{"formula": "NbOBr2", "sg": "C2, #5", "xc": "HSE06+D3", "calculated band gap [eV]": 1.89}